Lu2ScIn9 (space group P-3m1), -2.4% (11-20) biaxial strain; PET-OMAD-S (machine-learned potential); strain energy: 8.198 meV per atom; half-trace of the in-plane stress tensor (compression negative): -2.459 GPa